First-principles data

Within r2SCAN+rVV10, SnSbBS4 [#4] is found to have a valence-band separation E_v1 − E_v2 of 0.33 eV.

LiTaTe3O12 [#1] was studied in r2SCAN, where its valence-band separation E_v1 − E_v2 equals 0.01 eV.